- LiSbBr<sub>4</sub> (P2/m, no. 10): the RPA on parting layers (on PBEsol's orbitals, with r2SCAN+rVV10's spacing and relaxation) E<sub>exf</sub> (RPA) 10.2 meV/Å²